First-principles data

Q: What does HISS give for a Ge dangling bond (backed by three Ge) with added H near the interface of GeO2 on Ge(001) (model 2) (2.3 Å from interface 1 on the Ge side) (remark: one site in one model; shallow levels aren't counted; a lower structure may be missing)?
A: The stable charge across the gap of Ge is 0.00 e.

Q: What does HSE06 give for a complex of fluorine with a Ge dangling bond (back-bonded to 2 Ge + 1 O) in the near-interface region of Al₂O₃ on Ge(001) (0.8 Å deep in Ge, interface 1, top Al₂O₃/Ge(001) interface) (remark: one site in one model; shallow levels aren't counted; a lower structure may be missing; the passivant also bonds to other atoms)?
A: The stable charge across the gap of Ge is 0.00 e.